WC-type TaN, neutral H at an interstitial site, 36 atoms/cell by PBEsol → N(E) within ~0.4 eV of EF 0.070 states/eV per atom
TiSTe, sheet, in-plane strain εxx = εyy = +3% by r2SCAN+D3(BJ)-ATM → N(E) within ~0.4 eV of EF 0.300 states/eV per atom
Al5Mo3 in Pmmm, substitutional Nb impurity at the Mo site (next to 8 Al and 4 Mo), with 16.7% niobium by PBE → N(E) within ~0.4 eV of EF 0.619 states/eV per atom
Ni2PtCo3Fe2 in R3m by PBE → N(E) within ~0.4 eV of EF 1.100 states/eV per atom, spin polarization ratio near the Fermi energy -65.56 %, max. atomic spin moment ms 2.712 μ_B
D03 W3Ta by PBEsol → N(E) within ~0.4 eV of EF 0.400 states/eV per atom
Ni2Fe in I4/mmm, substitutional Cr impurity at the Fe site, substitution level 1/9 by PBEsol (remark: doubtful) → N(E) within ~0.4 eV of EF 1.033 states/eV per atom, spin polarization ratio near the Fermi energy -35.49 %, cell spin magnetic moment 26.81 μ_B, max. atomic spin moment ms 2.476 μ_B
AuPb3Ag3Sb in Pmm2 by revPBE → N(E) within ~0.4 eV of EF 0.348 states/eV per atom
FeMnIn2O6 in P-6m2, substitutional Sn impurity at the In site, with 25% tin by PBE (remark: not the ground state) → N(E) within ~0.4 eV of EF 0.258 states/eV per atom, spin polarization ratio near the Fermi energy -41.81 %, cell spin magnetic moment 16.93 μ_B, max. atomic spin moment ms 3.620 μ_B
NaMg4Sc in F-43m, neutral C interstitial, 24-atom cell by PBEsol → N(E) within ~0.4 eV of EF 0.748 states/eV per atom
Ti4HfN5 in R-3m, substitutional C impurity at the N site (site 3 of 3), with 20% carbon by AM05 → N(E) within ~0.4 eV of EF 0.376 states/eV per atom
WNbSe3Te in P3m1 by PBE (remark: doubtful) → N(E) within ~0.4 eV of EF 0.449 states/eV per atom
Al10MoW in P312, substitutional Si impurity at the Al site (site 4 of 5), substitution level 1/30 by PBE → N(E) within ~0.4 eV of EF 0.212 states/eV per atom